F6PtSn [C2/m]
functional: r2SCAN+rVV10
mean phonon frequency ⟨ω⟩ for Pt atoms: 138 cm^-1
mean phonon frequency ⟨ω⟩ for Sn atoms: 210 cm^-1
mean phonon frequency ⟨ω⟩ for F atoms: 326 cm^-1

Sr2Pb3 [P4/mbm]
functional: PBEsol+SOC
electrical resistivity along the a axis at 300 K: 82 μΩ·cm
electrical resistivity along the c axis at 300 K: 94 μΩ·cm

α-SrSiO3 [C2/c], at 300 K
functional: DFT (r2SCAN)
frequency at 50% cumulative lattice thermal conductivity: 58 cm^-1
frequency at 90% cumulative lattice thermal conductivity: 154 cm^-1

Ca4O5Sr [C2/m], positive charge carriers (holes)
functional: HSE06+SOC
thermoelectric power at 300 K and a carrier density of 1e+18 cm⁻³: 638 uV/K
thermoelectric power at 300 K and a carrier density of 1e+19 cm⁻³: 441 uV/K
thermoelectric power at 300 K and a carrier density of 1e+20 cm⁻³: 254 uV/K
thermoelectric power at 300 K and a carrier density of 1e+21 cm⁻³: 106 uV/K

KLi4Pd3F12 [Im-3]
functional: DFT (r2SCAN)
remark: without LO-TO splitting
highest phonon wavenumber at q = 0 (without LO–TO splitting): 523 cm^-1

As6Ca5Ga2 [Pbam], electrons as charge carriers
functional: r2SCAN+SOC
remark: The undoped crystal's own electrons and holes change the coefficient by 10 μV/K or more up to 10¹⁹ per cm³ at 600 K and up to 10¹⁹ at 900 K, and the second set's often at heavier doping and lower temperature too. Those values hang on the gap, and on giving electrons and holes the same relaxation time. r2SCAN usually makes a gap too narrow. HSE06 gives these bands a gap of 0.69 eV
thermoelectric power at 300 K and a carrier density of 1e+18 cm⁻³: -442 uV/K
thermoelectric power at 300 K and a carrier density of 1e+19 cm⁻³: -254 uV/K
thermoelectric power at 300 K and a carrier density of 1e+20 cm⁻³: -99 uV/K
thermoelectric power at 300 K and a carrier density of 1e+21 cm⁻³: -13 uV/K

β-MoSi2 [P6222], at 600 K
functional: DFT (r2SCAN)
lattice thermal conductivity κL in the a direction: 7.9 W/mK
b-direction phonon thermal conductivity kph: 7.9 W/mK
κph ∥ c: 13 W/mK

EuFeTeO6 [P-31c]
functional: r2SCAN+U
root-mean-square displacement of Eu along one axis at 298 K: 0.074 Å
root-mean-square displacement of Fe along one axis at 298 K: 0.072 Å
root-mean-square displacement of Te along one axis at 298 K: 0.060 Å
root-mean-square displacement of O along one axis at 298 K: 0.085 Å

AlBiPd2Zr2 [I-42d]
functional: DFT (r2SCAN)
maximum thickness-shear-mode (TSM) coupling coefficient k²: 0.2 %
highest e31,f under substrate clamping: 0.17 C/m²
largest piezoelectric energy harvesting (PEH) figure of merit: 0.14 GPa

K5AuAs2 [P63/mmc]
functional: HSE06+SOC
intrinsic thermopower at 600 K with a scattering rate proportional to the density of states: -797 uV/K
intrinsic thermopower at 900 K with a scattering rate proportional to the density of states: -521 uV/K

PdRu4Sc5 [P4/mmm]
functional: DFT (r2SCAN)
electron-phonon resistivity at 300 K: 7.7 μΩ·cm

Nb
functional: DFT (r2SCAN)
Tc with μ* = 0.10: 19 K
Tc with μ* = 0.16: 14 K

Na4O5U [I4/m], at 600 K
functional: DFT (r2SCAN)
κph: 2.4 W/mK
lattice thermal conductivity without isotope scattering: 2.4 W/mK
lattice thermal conductivity κL for 100 nm grains: 2.0 W/mK
lattice thermal diffusivity: 0.80 mm²/s
CV per unit volume: 3.04 MJ/(m³ K)
heat-capacity-weighted anharmonic phonon linewidth as a percentage of frequency: 7.9

BaCoNd2O5 [Immm]
functional: hybrid DFT (HSE06)
electronic dielectric constant: 4.22
index of refraction: 2.05
birefringence magnitude: 0.029
optical reflectivity at photon energies below Eg: 0.119
electronic polarisability: 16.7 Å³ per formula unit

HgK2Se4Sn [I-42m]
functional: r2SCAN+rVV10
calculated band gap: 1.93 eV
experiment: HgK2Se4Sn (tetragonal): band gap 2.01 eV

Rh2TeO6 [P42/mnm], holes
functional: r2SCAN+SOC
remark: The undoped crystal's own electrons and holes change the coefficient by 10 μV/K or more up to 10²⁰ per cm³ at 300 K, up to 10²¹ at 600 K and up to 10²¹ at 900 K, and the second set's often at heavier doping and lower temperature too. Those values, of which some even have their sign reversed, hang on the gap, and on giving electrons and holes the same relaxation time. r2SCAN usually makes a gap too narrow. HSE06 gives these bands a gap of 1.51 eV
thermoelectric power at 900 K and a carrier density of 1e+18 cm⁻³: -142 uV/K
thermoelectric power at 900 K and a carrier density of 1e+19 cm⁻³: -142 uV/K
thermoelectric power at 900 K and a carrier density of 1e+20 cm⁻³: -138 uV/K
thermoelectric power at 900 K and a carrier density of 1e+21 cm⁻³: -48 uV/K